DFT results

When YScTi4Co2 (Pm) is calculated with SOGGA11 (remark: doubtful: the average over energy may be far from the value at the Fermi level itself, and can even change the other way), the density of states within about 0.2 eV of the Fermi level is 1.307 states/eV per atom.
When SrBiFeNbO6 (R3) (-0.75% biaxial strain in the (0001) plane) is calculated with mBEEF, the volume is 13.4 Å³ per atom.
When La2Co3RuGe4 (P-4m2) is calculated with PBEsol+DMFT, the largest lasting moment of a d shell in the paramagnet is 0.450 μB, the largest instantaneous moment of a d shell is 1.467 μB and the mass enhancement of the quasiparticles is 1.514.
We ran DFT-HSE06 on CaLu₂O₄ (Fd-3m, No. 227) and found that its density is 7.146 g/cm³, its mean distance to the nearest neighbour is 2.245 Å, its lattice constant a is 9.450 Å and its mean distance from the Lu site to its 6 nearest neighbours is 2.240 Å. Experiment gives CaLu2O4 (CaFe2O4 type, Pnma) a density of 8.09 g/cm³ (single crystal, X-ray diffraction).
When SnMo3SSe7 (Pm) (on the lattice of VMo3SSe7) is calculated with r2SCAN+D3(BJ), the density of states within about 0.4 eV of the Fermi level is 0.196 states/eV per atom.
We ran DFT-PBEsol on Ba₂BrLiO₆ (Fm-3m, No. 225) (remark: doubtful) and found that its static dielectric constant is 24.0.
When C₂₀H₁₀N₄S₂ (P-1, No. 2) (at 3 GPa) is calculated with r2SCAN+D3(BJ), the lattice constant a is 3.525 Å, the lattice constant b is 6.830 Å, the lattice constant c is 14.42 Å, the density is 1.786 g/cm³, the mean distance to the nearest neighbour is 1.199 Å and the shortest distance from H to its first shell of neighbours is 1.027 Å.
When AgScSe₂ (P-3m1, No. 164) (+1.5% biaxial strain in the (10-10) plane) is calculated with DFT-HSE06, the electron effective mass is 0.56 electron masses.
We ran HLE17 on Ga₂STe₂ (Imm2, No. 44) (+1.5% biaxial strain in the (100) plane) and found that its computed smallest direct gap is 1.827 eV.
When Cu₂MgS₂SeSiTe (Cm, No. 8) (Cm order with 67% unlike pairs) is calculated with DD-PBE0, the computed band gap is 1.82 eV.
When Ba₂GaO₈Sc₃ (P3, No. 143) is calculated with DFT-PBEsol, the electron effective mass is 0.49 electron masses.
When Al₄InN₂P₃ (R3m, No. 160) (+2% biaxial strain in the (0001) plane, other dimensions held) is calculated with DFT-r2SCAN, the computed smallest direct gap is 0.254 eV.
We ran PBEsol+SOC on ordered La₂In₀.₅Ga₀.₅N (P-6m2, No. 187) (on the lattice of Sc4InGaN2) and found that its density of states within about 0.2 eV of the Fermi level is 0.731 states/eV per atom.
We ran DFT-r2SCAN on BiBr₆CaCs (P-31m, No. 162) and found that its electron effective mass is 1.11 electron masses.
We ran DFT-r2SCAN on CoCuAl2 (I4/mmm) and found that its volume is 12.0 Å³ per atom.
When Ca₂CrO₄ (I4/mmm, No. 139) (spins alternating (001) planes) is calculated with DFT-r2SCAN (remark: doubtful: it includes the strain energy of another functional's geometry), the energy relative to the ferromagnetic start is -0.41 meV per Cr atom.
When titanium nitride bromide (R-3m, No. 166) (-0.75% biaxial strain in the (0001) plane) is calculated with evGW0@r2SCAN, the computed band gap is 1.82 eV.
When ordered MoReS₃.₅Se₀.₅ (P3m1, No. 156) (at 1.5 GPa) is calculated with r2SCAN+D3(BJ), the lattice constant a is 3.192 Å, the lattice constant c is 23.93 Å, the density is 6.821 g/cm³, the mean distance to the nearest neighbour is 2.398 Å, the shortest distance from Re to its first shell of neighbours is 2.371 Å and the longest distance from Re to its first shell of neighbours is 2.389 Å.
When CTe2 (Pbcn) is calculated with GW (G0W0@HSE06), the computed smallest direct gap is 2.484 eV.
We ran rev-vdW-DF2 on S₈Sn₂TaZr (P2/m, No. 10) (+1.2% biaxial strain in the (100) plane) and found that its volume is 22.7 Å³ per atom.
When wurtzite-kesterite Ag₂S₄SiZn is calculated with r2SCANh, the computed band gap is 2.89 eV. In the lab, it shows a band gap of 3.28 eV (monoclinic, direct).
When Cu2In2SnSb (R3m) is calculated with MACE-MPA-0 (machine-learned potential), the volume is 23.0 Å³ per atom.
When AsAuSr (P-6m2, No. 187) (+1.6% biaxial strain in the (0001) plane) is calculated with DFT-HSE06, the computed band gap is 0.00 eV.
We ran PBEsol+SOC on Cl₆Na₂Os (R-3, No. 148) (-1% biaxial strain in the (0001) plane) and found that its largest spin moment on one atom is 1.057 μB and its largest orbital moment on one atom, in size is 0.353 μB.